## gaseous Ru(CO)4(NCMe), name: (acetonitrile)tetracarbonylruthenium
ωB97X-D3(BJ) results
largest C-Ru-N angle: 180 degrees

## gaseous Ru(CO)4(NH3)⁺, doublet, cation of: amminetetracarbonylruthenium
ωB97X-D3(BJ) results
largest C-Ru-N angle: 169 degrees